With DFT-HSE06, we obtain for Mg₂Cd₂BeSe₅ [Imm2] a formation energy of -1.01 eV per atom.

Calculations on InAlGaP2Sb [Cm] with DFT-HSE06 yield a formation energy of -0.32 eV per atom.

With rev-vdW-DF2, we obtain for ZrTaAlC [Cm] (remark: doubtful: it includes the strain energy of another functional's geometry) a formation energy of -0.63 eV per atom.

With DFT (LDA), we obtain for Ba2Sr2As2O [I4/mmm] (remark: doubtful: it includes the strain energy of another functional's geometry) a formation energy of -1.78 eV per atom.

Calculations on SrPtCuZn [R3m] with r2SCAN+SOC (remark: doubtful: it includes the strain energy of another functional's geometry) yield a formation energy of -0.52 eV per atom.

With DFT-PBEsol, we obtain for MgTiCuIn [P4mm] a formation energy of -0.12 eV per atom.

With PBEsol+SOC, we obtain for RaMgAsH [P3m1] (remark: doubtful: it includes the strain energy of another functional's geometry) a formation energy of -0.75 eV per atom.

With DFT-r2SCAN, we obtain for K₂CdSiS₄ [I-42m] a formation energy of -1.17 eV per atom.

Calculations on Ti3N4 [C2/m] with DFT-PBEsol yield a formation energy of -1.58 eV per atom.

With DFT (LDA), we obtain for MgZn₂O₃ [P-4m2] (remark: doubtful: it includes the strain energy of another functional's geometry) a formation energy of -2.13 eV per atom.

With LAK, we obtain for CdSiTeO₆ [P312] a formation energy of -1.88 eV per atom.

Calculations on PN₂F₅ [P1] with OFR2 (remark: doubtful: it includes the strain energy of another functional's geometry) yield a formation energy of -1.86 eV per atom.

With DFT-PBEsol, we obtain for Sb3AlN3P [P3m1] a formation energy of 0.36 eV per atom.

Calculations on TiZrSn2P2 [P4mm] with DFT (LDA) (remark: doubtful: it includes the strain energy of another functional's geometry) yield a formation energy of -0.45 eV per atom.

Calculations on Al₄CS₄ [Cmc2₁] with rMS-RPBEl yield a formation energy of -0.77 eV per atom.

Calculations on Li2MgGeTe4 [I-4] with AM05 yield a formation energy of -0.57 eV per atom.